Calculated properties

According to r2SCAN, Hf6FeGe2 (P-62m) has an electrons per atom (filled shells, Ge 4p) of 3.1 and a band centre from the Fermi level (filled shells, Ge 4p) of -2.95 eV.
At the r2SCAN level, CsRb3Bi2O5 (Cm) shows a hole mass (along c) of 7.4 m_e, a hole mass (along b) of 11 m_e and a hole mass (normal to the bc plane) of 46 m_e.